Ba4Ca3MgGe4 in Pm / PET-OMAD-S (machine-learned potential) / E_form -0.6 eV per atom